Computed values

With DFT-PBEsol, we obtain for LaPtSn (space group P31m, trigonal) a density of electronic states g(E) within roughly 0.4 eV on either side of the Fermi level of 0.394 states/eV per atom.

With r2SCAN+D3(BJ), we obtain for Sc4Au2HgAl (space group C2/m, monoclinic) a density of electronic states g(E) within roughly 0.4 eV on either side of the Fermi level of 0.686 states/eV per atom.

Calculations on a neutral Si vacancy defect in Co9B2Si4 (space group I-42m, tetragonal) (30-atom cell) with HSE03 yield a density of electronic states g(E) within roughly 0.4 eV on either side of the Fermi level of 0.226 states/eV per atom, a spin polarization ratio near the Fermi energy of 1.38 %, a net spin magnetization integrated over the cell of 19.98 Bohr magnetons and a largest local magnetic moment (spin contribution) of 1.749 Bohr magnetons.

Calculations on ZrNbZn6 (space group P4/mmm, tetragonal) with vdW-DF-cx yield a density of electronic states g(E) within roughly 0.4 eV on either side of the Fermi level of 0.540 states/eV per atom.